First-principles data

| Crystal | Space group | System | Functional | Remark | Result |
|---|---|---|---|---|---|
| Y5RuCu4 | - | (110)-oriented film, about 7 Å thick, with Ag for the outermost Cu | HSE06 | - | calculated band gap 0.0 eV |
| TiTa5Al2C4 | P3m1 | germanium atom occupying an aluminum lattice site (next to 6 Al and 6 Ta), 1 in 8 | r²SCAN+rVV10 | - | density of states within about 0.4 eV of the Fermi level 0.269 states/eV per atom |
| (110)-oriented WAg surface | Cmme | 10.3 Å film | HSE06 | doubtful: it includes the strain energy of another functional's geometry | surface energy 2.0 J/m² |
| Ga2S2Te | I4_1md | - | PBEsol | - | elastic constant C44 21.44 GPa; Poisson's ratio (Hill average) 0.209; longitudinal speed of sound in a polycrystal 3.519 km/s; transverse speed of sound in a polycrystal 2.133 km/s; elastic Debye temperature 239.7 K |
| CN | Pnnm | Al substituting for N, 1 in 16 | mTASK | - | calculated widest gap near the Fermi level 3.379 eV; calculated gap between filled and empty levels 3.379 eV |
| fct CoPt | - | aluminum atom occupying a cobalt lattice site, 1 in 16 | r²SCAN | - | lattice constant a 2.690 Å; lattice constant c 3.715 Å; mean distance from the doped site to its 12 nearest neighbours 2.689 Å; change in volume per atom 0.730 % |
| Zr5Ag | P4/mmm | - | HISS | - | density of states within about 0.2 eV of the Fermi level 0.814 states/eV per atom |
| (010)-oriented Ga3NAsSb surface | Cm | 5.7 Å film | HSE06 | - | electron affinity 4.2 eV |
| (100)-oriented W5Mo surface | C2/m | 14.2 Å film | EAM (force field) | - | surface energy 3.1 J/m² |
| YSc2Zn | P4mm | - | HSEsol | - | density of states within about 0.4 eV of the Fermi level 0.991 states/eV per atom |
| Hg4SeTe3 | Pmn21 | P substituting for Se, 1 in 4 | HSE06 | - | substitution energy 1.4 eV |
| Zr4Ta2NiGe2 | Amm2 | - | OFR2 | - | density of states within about 0.4 eV of the Fermi level 0.729 states/eV per atom |
| YScSb2 | - | (001)-oriented film, about 8 Å thick ({110} on the underlying cubic axes), with P for the outermost Sb | HSE06 | - | ionization energy 3.7 eV |
| CaLaAlS4 | P2_1/m | - | PBEsol0 | - | calculated band gap 3.2 eV |
| RuNiSi | Pnma | - | r²SCAN-L | - | density of states within about 0.4 eV of the Fermi level 0.824 states/eV per atom |
| VPt2Pd6 | Fmmm | - | PBEsol | - | elastic Debye temperature 330.9 K |
| (100)-oriented ZrMo4 surface | I4/m | 10.7 Å film | PBEsol | - | surface energy 2.8 J/m² |
| VCoPt2 | P4/mmm | - | LDA | doubtful | density of states within about 0.4 eV of the Fermi level 1.109 states/eV per atom; spin polarisation near the Fermi level 45.04 %; largest spin moment on one atom 0.942 μB |
| (110)-oriented RbAuC2 surface | P4/mmm | 12.6 Å film | r²SCAN | - | ionization energy 4.8 eV |
| LaIrSb | P31m | neutral iridium monovacancy (next to 6 La and 3 Sb), 27-atom cell, from the pure elements | r²SCAN | - | formation energy 0.4 eV |
| (100)-oriented Co2Al surface | Cmmm | 8.0 Å film | PET-OMat-S (machine-learned potential) | - | surface energy 2.1 J/m² |
| Na2LaYSe4 | P2/m | - | N12 | - | calculated widest gap near the Fermi level 2.070 eV; calculated gap between filled and empty levels 2.070 eV |
| CsLiI2 | P4/nmm | (100) surface, 11.0 Å film | PBEsol+SOC | - | ionization energy 5.6 eV |
| pyrite IrS2 | - | - | r²SCAN | - | density of states within about 0.4 eV of the Fermi level 0.654 states/eV per atom |